Simulation summary

Compound; Symmetry; Method; Remark; net magnetic moment μ [μB per atom]
BaNd₂MnSeS₄; #12; r²SCAN; 4f moments left out; 0.00